## rhombohedral YBiC3N6 (R3c)
hybrid DFT (HSE06) results
density: 3.725 g/cm³
mean distance to the nearest neighbour: 1.420 Å
lattice constant a: 6.602 Å
lattice constant c: 29.62 Å
mean distance from Y to its 6 nearest neighbours: 2.353 Å
mean distance from Bi to its 6 nearest neighbours: 2.468 Å

## monoclinic CdPbSn2Be2Se6 (Pm)
hybrid DFT (HSE06) results
remark: doubtful: it includes the strain energy of another functional's geometry
energy of mixing from PbSnBeSe3 and CdSnBeSe3 in the P21/m structure: 2.822 meV/atom

## Ga6Al2As7Sb (Pmm2), neutral As vacancy (site 2 of 4), 32-atom cell
DFT (PBEsol) results
remark: doubtful
net spin moment of the cell: 0.184 μB
largest spin moment on one atom: 0.019 μB

## WP2 (Cmc21), Sn substituting for P (4-fold site), 1 in 24
DFT (PBEsol) results
density of states within about 0.4 eV of the Fermi level: 0.223 states/eV per atom

## monoclinic CsAsH2 (Cm), (010)-oriented surface, 11.9 Å film
DFT (r2SCAN) results
ionization energy: 3.59 eV

## orthorhombic BiAlO3 (Pcca), (001)-oriented surface, 9.8 Å film
GW (G0W0@r2SCAN) results
calculated band gap: 3.64 eV

## Fe4S2TeSe (P4mm)
r2SCAN-L results
calculated band gap: 0.00 eV

## tetragonal NbGeAs (P4/nmm), (100)-oriented surface, 5.3 Å film
r2SCAN+D3(BJ) results
surface energy: 2.08 J/m2

## orthorhombic Ga2Al2PAs3 (Fmm2), Te substituting for As (Te_As) (site 1 of 2), 1 in 12
r2SCAN+D3(BJ)-ATM results
substitution energy: 1.35 eV

## triclinic Mo2O2ICl7 (P1)
mTASK results
mean electron effective mass: 1.72 m_e

## orthorhombic Ag7AuAl6 (Amm2)
DFT (PBEsol) results
mean distance from Ag to its 10 nearest neighbours: 2.791 Å

## AlGa3Sb2As2 (Amm2)
DFT (r2SCAN) results
hole mass (harmonic mean over directions): 0.117 m_e
energy of mixing from Al2SbAs and Ga2SbAs in the Cmmm structure: 5.301 meV/atom